DFT results

## CuAl2-type Zr<sub>2</sub>Ni
r²SCAN+rVV10 results
density of states within about 0.2 eV of the Fermi level: 0.956 states/eV per atom

## CoPt, thin film exposing the (11-20) face, film thickness ~8 Å, {110}-oriented with respect to the parent cubic axes, Ir in place of the outermost Co
r²SCAN results
density of states within about 0.2 eV of the Fermi level: 0.908 states/eV per atom
spin polarisation near the Fermi level: -32.95 %
largest spin moment on one atom: 2.127 μB

## Co<sub>4</sub>HfZrSi<sub>4</sub> in No. 12
PBE results
density of states within about 0.2 eV of the Fermi level: 0.554 states/eV per atom

## CoNiGeSi in P21/m, (010) surface, 9.7 Å film
PBEsol results
density of states within about 0.2 eV of the Fermi level: 0.464 states/eV per atom